Q: What does transition-state theory on rev-vdW-DF2//r²SCAN+rVV10 (no better than guessing on published processes) give for the initial uptake of bis(acetylacetonato)dioxomolybdenum after the inhibitor acetic acid (100 Pa; a layer with a one-molecule gap in each cell wherever it stays) on bare Mo(110) versus amorphous Si3N4 with surface densities of 4.3 nm⁻² NH2 and 4.3 nm⁻² NH (at 10 Pa precursor) (remark: this method missed its lab check on sticking probabilities; first steps on ideal surfaces, not a film's selectivity; one patch of a glass that a learned potential made; the slab has a lower form; this approach missed its lab check on selectivity; uptake on Si3N4 may be too low)?
A: The log10 of the uptake rate on Mo(110) over that on Si3N4 (150 °C) is 15.6.